DFT results

ordered HgBr0.5Cl0.5 (I4mm) was studied in G₀W₀@r2SCAN (with r2SCAN's spin-orbit coupling added), where its computed lowest direct energy gap at the G0W0 level including spin–orbit interaction equals 4.28 eV and its computed energy difference between the lowest direct and fundamental quasiparticle gaps (G₀W₀ including spin–orbit coupling) equals 0.68 eV.
Within a learned potential, ScCoSi2 (Cmcm) is found to have an energy above this crystal of the lowest-lying other polymorph found in a search (ML potential only, both structures optimized) of -69 meV/atom.
Zn2Be2Co (I4/mmm) was studied in r2SCAN (remark: the magnetic order is undecided), where its maximum local magnetic moment equals 0.68 μ_B, its magnetisation μ0M equals 0.00 T, its unsigned degree of spin polarisation at EF equals 0.0 % and its energy gain of the FM state over the most stable alternative spin configuration equals -1 meV per magnetic atom.
Within r2SCAN, BiNi2Hf2 (Cmmm) is found to have a magnetization M of 0.00 μB/atom.
BaThO3 (barium thorate) (Imma) was studied in PBE0, where its formation enthalpy equals -3.48 eV per atom.
RaNi2Sb2 (C2/m) was studied in r2SCAN+rVV10, where its magnetization M equals 0.00 μB/atom.
Within DD-r2SCANH with spin-orbit coupling, CsRbZrF6 (F-43m) is found to have a computed energy gap of 13.10 eV.
Experiment gives As2O3 (P21/c) a density of 4020 kg/m³ (monoclinic (claudetite II)). Within r2SCAN+D4, claudetite II (arsenic(III) oxide) is found to have a crystallographic density Dx of 4.02 g cm⁻³ and a decomposition energy (negative if stable) of 10 meV/atom.